Simulation summary

Compound; Theory; Interfacial energy [J m⁻²]
Ti on CdTe (110); r2SCAN; -0.15
ScAl3 on CdTe (001); r2SCAN; 0.44
LaPd3 on InAlAs2 (001); r2SCAN; 0.19
W on InGaAs2(001); r2SCAN; 1.88